Simulation summary

orthorhombic CuP2 (copper diphosphide) (Pca21, orthorhombic) was studied in HSE06 hybrid DFT, where its magnetic moment equals 0.00 Bohr magnetons per atom.
Within r2SCAN meta-GGA, NdMn2Ge2 (I4/mmm) is found to have a mass per unit volume of 6.98 g/cm3, an E_compound − E_competing phases of -116 meV per atom and a density of states at the Fermi level of 0.52 per eV per atom.
PbThF6 (Cmme) was studied in r2SCAN+rVV10, where its average volume per atom equals 16.2 A^3/atom.
monoclinic Hg2HfF8 (Cc, monoclinic) was studied in HSE06 hybrid DFT, where its magnetic moment equals 0.00 Bohr magnetons per atom.
Within r2SCAN+U, monoclinic CdCo4VO8 (Cm, monoclinic) (remark: the magnetic order is undecided) is found to have a maximum on-site magnetic moment of 2.48 μ_B and a net magnetization of 0.08 T.
rhombohedral Li5Ca2Pu3N7 (R3m, rhombohedral) was studied in r2SCAN meta-GGA, where its E_f equals -1.09 eV/atom.
Within HSE06 hybrid DFT, TlSnIrBr6 (R3) is found to have a computed smallest direct band-gap energy E_g,dir of 2.79 eV.
MoRe2Se4 (P-1) was studied in HSE06 hybrid DFT, where its computed smallest direct band-gap energy E_g,dir equals 1.94 eV.